clean (110) surface of molybdenum, surface Mo atom (bonded to 10 Mo, and to Si of the adsorbate; 0.1 Å above the adsorbate-free surface's top heavy atom) beside reacted SiMe3(NMe2) (split into C4H12NSi (on Mo) and CH3 (on Mo)), adsorbate coverage of 0.89 per nm² | r²SCAN on r²SCAN+rVV10 geometries (remark: other products may be lower) | Bader charge of Mo (ground state) 0.12 e | Bader charge of Mo (with the core hole, counting its charge) -0.33 e